a-Al$_2$O$_3$ with an areal fluorine density of 7.2×10¹⁴ cm⁻², reaction Al(NMe2)* + F* + Ga(NMe2)3(g) → Al(NMe2)2* + GaF(NMe2)2(g) at a top Al atom (originally bonded to 2 O and 2 F), 1.11 nm² cell by HSE06-D3(BJ)//r2SCAN+rVV10 (remark: not checked against measurements; a state may be metastable; one patch of a glass that a learned potential made; the surface is metastable, as it has a lower form) => reaction energy of the ligand's uptake 0.46 eV